{"compound": "C3 Ge1 Si2", "space_group": "Cmc2_1, no. 36", "method": "HSE06+D3", "formation energy from the elements [eV/atom]": -0.13}
{"compound": "Cd1 Li4 Se4 Si2 Te3", "space_group": "C2, no. 5", "method": "r2SCAN+rVV10", "formation energy from the elements [eV/atom]": -0.82}